Simulation summary

[r2SCAN+U+rVV10] Bi1 Co1 Ge1 O5 [#14]: largest atomic moment = 2.92 μB, magnetisation = 0.50 T
[r2SCAN+rVV10] Cl1 F3 Tc1 [#14]: volume = 16.8 Å³/atom
[GGA-PBEsol] As2 Co1 Pd7 [#139]: bulk modulus = 175 GPa
[r²SCAN] Cd1 K2 P2 Rb4 Te1 [#166]: volume = 42.5 Å³/atom
[r2SCAN+rVV10] CrVTe4 [P2/m]: largest atomic moment = 3.43 μB, magnetisation = 0.00 T, size of the spin polarisation at Fermi level = 0.00 %, lead of parallel spins over the best other order = -36 meV per magnetic atom
[r²SCAN] Ag2 Ga1 Zr1 [#51]: formation energy = -0.33 eV/atom
[r²SCAN] Rb4 S5 W1 [#11]: volume = 35.6 Å³/atom
[r²SCAN] Ag2TaSbO6 [C2/c], (30-1) surface: surface energy = 0.88 J/m2
[r2SCAN+rVV10] Nb1 P1 Se1 Te3 [#65]: density = 5.96 g/cm³, energy above competing phases = 168 meV/atom, cohesive energy = 3.70 eV/atom, states at Fermi level = 0.43 per eV per atom
[r²SCAN] Al1 Co5 Si2 [#71], (112) surface: surface energy = 2.20 J/m2
[r²SCAN] MnCo3Al4 [P4/mmm]: volume = 12.0 Å³/atom
[r²SCAN] Hg1 Mn3 [#115]: largest atomic moment = 4.06 μB, magnetisation = 0.00 T, size of the spin polarisation at Fermi level = 0.00 %, lead of parallel spins over the best other order = -38 meV per magnetic atom
[r²SCAN] In1 N3 Zn3 [#137], NSP calculation: computed band gap = 0.00 eV
[r²SCAN] Cr1 W4 [#166]: formation energy = 0.11 eV/atom
[DD-r2SCANH with spin-orbit coupling] Cl12 Ga3 K1 Te8 [#155]: computed band gap = 2.62 eV
[r2SCAN+rVV10] Bi2 Si1 Te5 [#2]: formation energy = -0.18 eV/atom
[r2SCAN+rVV10] Ga1 Mn3 Ru1 Sb5 [#186]: computed band gap = 0.00 eV
[r2SCAN+rVV10] As2 Be4 S1 [#119]: shear modulus = 69 GPa, Young's modulus = 164 GPa
[r²SCAN] Au1 Ba1 In1 O4 [#15]: formation energy = -1.61 eV/atom
[PBEsol+DMFT at 600 K with a fixed double counting, paramagnetic] Cu1 Ni1 Pd2 [#123], double counting: fixed, bands: pbesol, kelvin: 600: paramagnet's gap by DMFT = 0.0 eV, mass enhancement by DMFT = 1.87, electronic heat capacity coefficient γ by DMFT, per formula unit = 34.5 mJ/(mol K²), paramagnet's largest lasting local moment along one axis by DMFT = 0.64 μB, largest instantaneous local moment along one axis by DMFT = 1.07 μB
[r²SCAN] C5 Mo2 Ta5 [#139], (110) surface: work function = 4.02 eV
[r²SCAN] Rh2 Sn1 W1 [#59]: volume = 15.7 Å³/atom
[r²SCAN] LiGaS2 (lithium thiogallate) [#29], (320) surface: surface energy = 0.58 J/m2
[HSE] Cu3 O3 Y1 [#13]: computed band gap = 1.67 eV